First-principles data

P1 Pt1 Sc1 [P-6m2]
functional: HSE06
computed band gap including spin-orbit coupling: 0.00 eV